{"compound": "AlIn₅As₂P₄", "space_group": "P1", "method": "vdW-DF-C09", "remark": "doubtful: it includes the strain energy of another functional's geometry", "energy of mixing from In5AlAs6 and In5AlP6 in the R3 structure [meV/atom]": 2.526}